Simulation summary

Formula, Space group, System, Method, "Distance from the Zr atom to its nearest neighbour, Te (charge +1) [Å]", Displacement of the Zr atom from the lattice site (charge +1) [Å], "Distance from the Zr atom to its nearest neighbour, As (charge -3) [Å]", Displacement of the Zr atom from the lattice site (charge -3) [Å]
α-As2Te3, #12, "Zr_As, on the 4i site with 6 Te neighbours at a mean 2.87 Å", HSE06, 2.82, 0.27, 2.67, 0.59